First-principles data

When ScHfAs₂ (space group P4/mmm) (spin-orbit: if heavy) is calculated with the Boltzmann equation for a metal (on r²SCAN's electron-phonon coupling, with PBEsol's spin-orbit correction), the phonon-limited resistivity at 300 K is 21.64 μΩ cm, the phonon-limited resistivity at 300 K along the best direction in r2SCAN, with any correction for spin-orbit coupling is 18.28 μΩ cm, the ratio of the highest to the lowest resistivity by direction in r2SCAN, with any correction for spin-orbit coupling is 1.30, the mean free path of electrons at 300 K in r2SCAN, with any correction for spin-orbit coupling is 7.0 nm, the Drude lifetime of the electrons at 300 K in r2SCAN, with any correction for spin-orbit coupling is 8.5 fs and the resistivity at 300 K of a square wire 8 nm wide in r2SCAN, with any correction for spin-orbit coupling is 26.6 μΩ cm. We ran phonons alone in PBEsol, with the spins held in order, at 300 K on MnFe₃Ni₄ (space group I4/mmm) and found that its phonon-limited resistivity at 300 K is 12.30 μΩ cm and its phonon-limited mean free path of electrons at 300 K is 8.6 nm. We ran phonons alone in r²SCAN, at 300 K on Sc2GaAl5 (space group P4/mmm) (spin-orbit: if heavy) and found that its phonon-limited resistivity at 300 K is 7.43 μΩ cm and its mean free path of electrons at 300 K in r2SCAN, with any correction for spin-orbit coupling is 19.4 nm. We ran phonons alone in r²SCAN, at 300 K on CuBe₇B₂ (space group P4mm) (spin-orbit: if heavy) and found that its phonon-limited resistivity at 300 K is 8.37 μΩ cm and its mean free path of electrons at 300 K in r2SCAN, with any correction for spin-orbit coupling is 21.3 nm. When Hf₂CN (space group Fd3̄m) (spin-orbit: if heavy) is calculated with the Boltzmann equation for a metal (on r²SCAN's electron-phonon coupling, with PBEsol's spin-orbit correction), the phonon-limited resistivity at 300 K is 11.63 μΩ cm, the phonon-limited resistivity at 300 K along the best direction in r2SCAN, with any correction for spin-orbit coupling is 11.63 μΩ cm, the ratio of the highest to the lowest resistivity by direction in r2SCAN, with any correction for spin-orbit coupling is 1.00, the mean free path of electrons at 300 K in r2SCAN, with any correction for spin-orbit coupling is 9.6 nm, the Drude lifetime of the electrons at 300 K in r2SCAN, with any correction for spin-orbit coupling is 9.6 fs and the resistivity at 300 K of a square wire 8 nm wide in r2SCAN, with any correction for spin-orbit coupling is 19.0 μΩ cm. When L10-ordered MnGa is calculated with phonons alone in PBEsol, with the spins held in order, at 300 K (remark: relaxed again to a c axis 6% shorter than its try's), the phonon-limited resistivity at 300 K is 19.60 μΩ cm and the phonon-limited mean free path of electrons at 300 K is 8.7 nm. When TiBeSi (space group Pnma) (spin-orbit: if heavy) is calculated with phonons alone in r²SCAN, at 300 K, the phonon-limited resistivity at 300 K is 22.39 μΩ cm and the mean free path of electrons at 300 K in r2SCAN, with any correction for spin-orbit coupling is 11.5 nm. When Ba4Pd3Cu3 (space group R3m) (spin-orbit: if heavy) is calculated with phonons alone in r²SCAN, at 300 K, the phonon-limited resistivity at 300 K is 19.90 μΩ cm and the mean free path of electrons at 300 K in r2SCAN, with any correction for spin-orbit coupling is 12.8 nm. We ran the Boltzmann equation for a metal (on r²SCAN's electron-phonon coupling, with PBEsol's spin-orbit correction) on HfNbAs (space group Pnma) (spin-orbit: if heavy) and found that its phonon-limited resistivity at 300 K is 52.72 μΩ cm, its phonon-limited resistivity at 300 K along the best direction in r2SCAN, with any correction for spin-orbit coupling is 45.79 μΩ cm, its ratio of the highest to the lowest resistivity by direction in r2SCAN, with any correction for spin-orbit coupling is 1.57, its mean free path of electrons at 300 K is 4.7 nm, its Drude lifetime of the electrons at 300 K in r2SCAN, with any correction for spin-orbit coupling is 10.4 fs and its resistivity at 300 K of a square wire 8 nm wide in r2SCAN, with any correction for spin-orbit coupling is 66.1 μΩ cm. We ran phonons alone in PBEsol, with the spins held in order, at 300 K on FeNi₂Pd (space group P4/mmm) and found that its phonon-limited resistivity at 300 K is 2.57 μΩ cm and its phonon-limited mean free path of electrons at 300 K is 57.8 nm. We ran phonons alone in r²SCAN, at 300 K on MgTi₂N₃ (space group P3̄m1) (spin-orbit: if heavy) and found that its phonon-limited resistivity at 300 K is 70.38 μΩ cm and its mean free path of electrons at 300 K in r2SCAN, with any correction for spin-orbit coupling is 2.3 nm. When Hf₂ZrB₄C (space group R3̄m) (spin-orbit: if heavy) is calculated with the Boltzmann equation for a metal (on r²SCAN's electron-phonon coupling, with PBEsol's spin-orbit correction), the phonon-limited resistivity at 300 K is 7.11 μΩ cm, the phonon-limited resistivity at 300 K along the best direction in r2SCAN, with any correction for spin-orbit coupling is 6.88 μΩ cm, the ratio of the highest to the lowest resistivity by direction in r2SCAN, with any correction for spin-orbit coupling is 1.11, the mean free path of electrons at 300 K in r2SCAN, with any correction for spin-orbit coupling is 37.1 nm, the Drude lifetime of the electrons at 300 K in r2SCAN, with any correction for spin-orbit coupling is 38.9 fs and the resistivity at 300 K of a square wire 8 nm wide in r2SCAN, with any correction for spin-orbit coupling is 33.7 μΩ cm. We ran phonons alone in r²SCAN, at 300 K on Y4AlS3 (space group Pm-3m) (spin-orbit: if heavy) and found that its phonon-limited resistivity at 300 K is 21.14 μΩ cm and its mean free path of electrons at 300 K in r2SCAN, with any correction for spin-orbit coupling is 16.7 nm. When Ca₂NiCuH₆ (space group Fm3̄m) (spin-orbit: if heavy) is calculated with phonons alone in r²SCAN, at 300 K, the phonon-limited resistivity at 300 K is 6.42 μΩ cm and the mean free path of electrons at 300 K in r2SCAN, with any correction for spin-orbit coupling is 31.1 nm. We ran phonons alone in r²SCAN, at 300 K on Sc3CS2 (space group P-3m1) (spin-orbit: if heavy) and found that its phonon-limited resistivity at 300 K is 22.35 μΩ cm and its mean free path of electrons at 300 K in r2SCAN, with any correction for spin-orbit coupling is 8.1 nm. We ran phonons alone in r²SCAN, at 300 K on Sc₂B₂O (space group R3̄m) (spin-orbit: if heavy) and found that its phonon-limited resistivity at 300 K is 16.64 μΩ cm and its mean free path of electrons at 300 K in r2SCAN, with any correction for spin-orbit coupling is 10.3 nm. We ran the Boltzmann equation for a metal (on r²SCAN's electron-phonon coupling, with PBEsol's spin-orbit correction) on TaZn₂Al (space group P4/mmm) (spin-orbit: if heavy) and found that its phonon-limited resistivity at 300 K is 7.18 μΩ cm, its phonon-limited resistivity at 300 K along the best direction in r2SCAN, with any correction for spin-orbit coupling is 6.93 μΩ cm, its ratio of the highest to the lowest resistivity by direction in r2SCAN, with any correction for spin-orbit coupling is 1.12, its mean free path of electrons at 300 K in r2SCAN, with any correction for spin-orbit coupling is 24.4 nm, its Drude lifetime of the electrons at 300 K in r2SCAN, with any correction for spin-orbit coupling is 25.4 fs and its resistivity at 300 K of a square wire 8 nm wide in r2SCAN, with any correction for spin-orbit coupling is 27.5 μΩ cm. When FeCo₇ (space group P6̄m2) is calculated with phonons alone in PBEsol, with the spins held in order, at 300 K, the phonon-limited resistivity at 300 K is 4.10 μΩ cm and the phonon-limited mean free path of electrons at 300 K is 39.3 nm. We ran phonons alone in PBEsol, with the spins held in order, at 300 K on YScFe₄ (space group F4̄3m) (remark: relaxed again to a volume 9% smaller than its try's) and found that its phonon-limited resistivity at 300 K is 23.21 μΩ cm and its phonon-limited mean free path of electrons at 300 K is 5.7 nm. When HfTiGe₄ (space group F222) (spin-orbit: if heavy) is calculated with the Boltzmann equation for a metal (on r²SCAN's electron-phonon coupling, with PBEsol's spin-orbit correction), the phonon-limited resistivity at 300 K is 16.48 μΩ cm, the phonon-limited resistivity at 300 K along the best direction in r2SCAN, with any correction for spin-orbit coupling is 15.44 μΩ cm, the ratio of the highest to the lowest resistivity by direction in r2SCAN, with any correction for spin-orbit coupling is 1.16, the mean free path of electrons at 300 K in r2SCAN, with any correction for spin-orbit coupling is 9.2 nm, the Drude lifetime of the electrons at 300 K in r2SCAN, with any correction for spin-orbit coupling is 10.5 fs and the resistivity at 300 K of a square wire 8 nm wide in r2SCAN, with any correction for spin-orbit coupling is 29.2 μΩ cm. We ran phonons alone in r²SCAN, at 300 K on Mg₃B₅C (space group P6̄2m) (spin-orbit: if heavy) and found that its phonon-limited resistivity at 300 K is 3.30 μΩ cm and its mean free path of electrons at 300 K in r2SCAN, with any correction for spin-orbit coupling is 56.8 nm. We ran the Boltzmann equation for a metal (on r²SCAN's electron-phonon coupling, with PBEsol's spin-orbit correction) on PdPtBe₄ (space group F222) (spin-orbit: if heavy) and found that its phonon-limited resistivity at 300 K is 16.12 μΩ cm, its phonon-limited resistivity at 300 K along the best direction in r2SCAN, with any correction for spin-orbit coupling is 13.02 μΩ cm, its ratio of the highest to the lowest resistivity by direction in r2SCAN, with any correction for spin-orbit coupling is 2.03, its mean free path of electrons at 300 K in r2SCAN, with any correction for spin-orbit coupling is 12.9 nm, its Drude lifetime of the electrons at 300 K in r2SCAN, with any correction for spin-orbit coupling is 15.9 fs and its resistivity at 300 K of a square wire 8 nm wide in r2SCAN, with any correction for spin-orbit coupling is 26.4 μΩ cm. We ran phonons alone in r²SCAN, at 300 K on Mg2Cu3Zn (space group R-3m) (spin-orbit: if heavy) and found that its phonon-limited resistivity at 300 K is 4.90 μΩ cm and its mean free path of electrons at 300 K in r2SCAN, with any correction for spin-orbit coupling is 19.1 nm. We ran phonons alone in PBEsol, with the spins held in order, at 300 K on FeCo₃AlSi (space group P3m1) and found that its phonon-limited resistivity at 300 K is 10.92 μΩ cm and its phonon-limited mean free path of electrons at 300 K is 13.2 nm.